Computed values

r2SCAN run on KSbO2 (No. 15) finished: density = 4.27 g/cm³, E_hull (compound itself excluded from the hull) = -38 meV atom⁻¹, cohesive energy = 3.90 eV per atom
r2SCAN run on MnPd4 (I4/m), (310) surface finished: work function = 4.76 eV
r2SCAN run on Mn7Ti5 (No. 164) finished: elongation of the Wulff shape = 1.08, flatness of the crystal's equilibrium form = 1, surface area fraction of the dominant form on the equilibrium crystal shape = 42 %, area-averaged γ of the equilibrium crystal shape (ECS) = 2.011 J/m2, formation energy ΔE_f for a 5 nm crystallite = 0.127 eV per atom, sphericity Ψ of the equilibrium particle shape = 0.97
r2SCAN run on Al3Ti3C5 (No. 194) finished: atomic volume = 10.6 Å³/atom
r2SCAN run on Sc2Fe3Ru (P63/mmc) finished: atomic volume = 15.1 Å³/atom
the study of adsorption in HSE06 (starting from r2SCAN+rVV10's structures) run on (001) Sn4PbTe5 surface (No. 139) finished: HSE06-calculated oxygen adsorption energy ΔE_O = 2.00 eV, HSE06-calculated sulfur adsorption energy ΔE_S = 0.85 eV, oxygen adsorption energy minus sulfur adsorption energy with the HSE06 hybrid functional = 1.14 eV
r2SCAN run on CoTi4Se8 (C2/m) finished: theoretical energy gap = 0.00 eV
r2SCANh run on Zn8AlO14B2H3 (No. 5) finished: theoretical direct gap E_g^dir = 3.89 eV, density = 3.92 g/cm³, E_hull (compound itself excluded from the hull) = 106 meV atom⁻¹
the study of a defect (r2SCAN, against HSE06's band edges) run on SnIn4Se4 (No. 205), F in an interstitial position (F_i) finished: ΔE_f of the defect at midgap under optimal growth conditions for its formation = 0.38 eV, interstitial formation energy at mid-gap (elemental reference) = -3.19 eV
r2SCAN run on AlPt2La (No. 62) finished: atomic volume = 19.9 Å³/atom
r2SCAN run on IrPtCa2O6 (No. 12) finished: density = 8.23 g/cm³, E_hull (compound itself excluded from the hull) = 5 meV atom⁻¹, cohesive energy = 5.25 eV per atom
r2SCAN run on TaNb4C4 (I4/m), interstitial S (remark: with one C atom pushed out of its site, with the framework broken) finished: S binding energy (one added atom) = 0.19 eV
PBEsol run on L12 Pd3Sn (Pm-3m), (221) surface finished: work function = 4.63 eV
r2SCAN run on AlW2B2 (No. 65) finished: area-averaged γ of the equilibrium crystal shape (ECS) = 2.461 J/m2, surface area fraction of the dominant form on the equilibrium crystal shape = 34 %, flatness of the crystal's equilibrium form = 1.08, elongation of the Wulff shape = 1.08, sphericity Ψ of the equilibrium particle shape = 0.93, formation energy ΔE_f for a 5 nm crystallite = -0.077 eV per atom
r2SCAN run on (11-1) Nb2TiCdO8 surface (No. 3) finished: E_surf = 0.96 J/m2
r2SCAN run on PtCuPSe2 (No. 36) finished: density = 8.03 g/cm³, E_hull (compound itself excluded from the hull) = 20 meV atom⁻¹, cohesive energy = 4.04 eV per atom, electronic DOS g(E_F) = 0.08 per eV per atom
HSE06, as a correction to r2SCAN+rVV10 run on (110) SnSrNa2Se4 surface (No. 121), atoms: as cut finished: IP_HSE06 = 4.02 eV, EA (HSE06) = 1.11 eV
r2SCAN run on Pr2ZnBi4 (P-4m2) finished: modulus of elasticity in shear = 29 GPa, E = 75 GPa
r2SCAN run on SmCs2F5 (No. 62) finished: atomic volume = 20.8 Å³/atom
vdW-DF-cx run on NbSe2 (P63/mmc) finished: interlayer slip barrier per unit area = 4.28 meV/Å², energy barrier for interlayer sliding at the more resistant gap if two exist = 4.28 meV/Å²
r2SCAN run on parakeldyshite (ZrNa2Si2O7), (1-10) surface finished: E_surf = 0.89 J/m2
r2SCANh run on Cd4CuAg7Si4S16 (No. 82) finished: enthalpy of formation = -0.60 eV per atom
r2SCAN run on (100) Bi3Sr2 surface (No. 52) finished: E_surf = 0.43 J/m2
the study of a defect in HSE06 (with r2SCAN's lattice and size correction) run on Be2Ge2As3P (No. 5), Bi at the Be position (BiBe) finished: deepest defect level from the nearest band edge (HSE06) = 0.34 eV